First-principles data

HSEsol run on VPd6Sb in P4/mmm finished: density of states within about 0.4 eV of the Fermi level = 0.346 states/eV per atom, spin polarisation near the Fermi level = 27.03 %, largest spin moment on one atom = 1.963 μB
PBEsol run on rhombohedral Mo2RuNiSi2 in R3m finished: density of states within about 0.4 eV of the Fermi level = 0.919 states/eV per atom, spin polarisation near the Fermi level = 6.14 %, largest spin moment on one atom = 0.303 μB
r2SCAN+SOC run on tetragonal ZrTi6N7 in I4/mmm finished: density of states within about 0.4 eV of the Fermi level = 0.415 states/eV per atom
HSE12 run on tetragonal SrPdAgGe2 in I-4m2, indium at the palladium position, 1 out of 5 finished: density of states within about 0.4 eV of the Fermi level = 0.303 states/eV per atom
GFN1-xTB (tight binding) run on orthorhombic NbW2MoS8 in Imm2, gallium at the tungsten position, 1 out of 4 (remark: doubtful: it relaxed to a cell whose proportions differ from the given one's by over 8%) finished: density of states within about 0.4 eV of the Fermi level = 0.571 states/eV per atom
optPBE-vdW run on tetragonal MgLa2Zn3Al4 in P-4m2, neutral magnesium on the lanthanum site, 30-atom supercell finished: density of states within about 0.4 eV of the Fermi level = 0.378 states/eV per atom
HISS run on tetragonal Y4ScS4 in I4/m finished: density of states within about 0.4 eV of the Fermi level = 0.482 states/eV per atom
LDA run on NiAs-type IrSn in P63/mmc finished: density of states within about 0.4 eV of the Fermi level = 0.422 states/eV per atom